Calculated properties

formula, functional, remark, "energy change on forming the dimer from two monomers, per dimer [eV]"
gaseous Ga(OCH3)3, ωB97M-V//r²SCAN+rVV10, only r2SCAN+rVV10 has a lab check's verdict, -2.17